According to PBE0-D3(BJ)//ωB97X-D3(BJ), the gas-phase dissociative ionization e⁻ + TiCpH2 → TiH2 + Cp⁺ + 2 e⁻ (remark: not checked against measurements) has a thermochemical threshold energy at 0 K of 12.28 eV.
According to r²SCAN, La-doped layered hexagonal Al$_{0.67}$Sc$_{0.33}$N (4.17% of cation sites, layers held flat) (fully relaxed, single Al$_{30}$Sc$_{16}$La$_{2}$N$_{48}$ SQS) (remark: not checked against measurements) has a lattice constant a of 3.470 Å and a lattice constant c of 4.384 Å.